Cu(111) (clean) vs. a-SiO$_2$ (4.1 OH nm⁻²), initial uptake of HfCl4 after the inhibitor hexafluoroacetylacetone (enol) (100 Pa; a layer with a one-molecule gap in each cell wherever it stays), p$_{precursor}$ = 10 Pa / transition-state theory on r2SCAN+rVV10 (no better than guessing on published processes) (remark: this method missed its lab check on sticking probabilities; first steps on ideal surfaces, not a film's selectivity; one patch of a glass that a learned potential made; the limits are for a further step that takes 1 s or no time; the slab has a lower form; this approach missed its lab check on selectivity; uptake on Cu(111) is rough) / lower bound on the orders of magnitude by which uptake is faster on Cu(111) than on SiO$_2$ at 150 °C -3.5 / lower bound on the orders of magnitude by which uptake is faster on Cu(111) than on SiO$_2$ at 250 °C -5.9 / lower bound on the orders of magnitude by which uptake is faster on Cu(111) than on SiO$_2$ at 350 °C -7.5 / upper estimate of log10 of the uptake rate on Cu(111) relative to SiO$_2$ at 150 °C 0.0 / upper estimate of log10 of the uptake rate on Cu(111) relative to SiO$_2$ at 250 °C 0.0 / upper estimate of log10 of the uptake rate on Cu(111) relative to SiO$_2$ at 350 °C 0.0